Formula  Symmetry  Case  Theory  Remark  net spin magnetisation per cell [μB]  max. atomic spin moment ms [μB]
HfC  P63mc  neutral Hf vacancy (site 1 of 2), 32-atom cell  revPBE  doubtful: the moment doesn't fit the electron count, so bands are partly filled on this k-mesh  1.124  0.307